Simulation summary

[PBEsol] K2AuSb (Cmcm): theoretical largest spacing between adjacent energy levels near the Fermi level = 0.887 eV, theoretical E_gap (HOMO-LUMO) = 0.887 eV